Calculated properties

optB88-vdW gives the neutral copper interstitial ($\mathrm{Cu_{i}}$) in tetragonal ordered Sn$_{0.5}$Ge$_{0.5}$O [P4/nmm, tetragonal] (supercell of 32 atoms) a theoretical largest E$_{g}$ near the Fermi energy of 0.900 eV and a theoretical highest occupied to lowest unoccupied eigenvalue gap of 0.000 eV.
WC predicts that a substitutional chlorine impurity at the sulfur site ($\mathrm{Cl_{S}}$) (6-fold site) in rhombohedral copper chromium disulfide (CuCrS$_{2}$) [R3m, rhombohedral] (sublattice concentration 1/14) (remark: doubtful: the moment doesn't fit the electron count, so bands are partly filled on this k-mesh) has a net spin magnetisation per cell of 21.46 Bohr magnetons and a largest on-site spin moment of 2.785 Bohr magnetons.
PBE gives tetragonal ordered Ta$_{0.5}$Nb$_{0.5}$Ru [P4/mmm, tetragonal] (remark: doubtful) an average electron speed at the Fermi level of 3.701 10⁵ m/s.
PBEsol predicts that a neutral germanium vacancy ($\mathrm{V_{Ge}}$) (site 1 of 2) in hexagonal ordered Si$_{0.5}$Ge$_{0.5}$ [P6$_{3}$mc, hexagonal] (supercell of 32 atoms) (remark: doubtful) has a net spin magnetisation per cell of 0.183 Bohr magnetons and a largest on-site spin moment of 0.022 Bohr magnetons.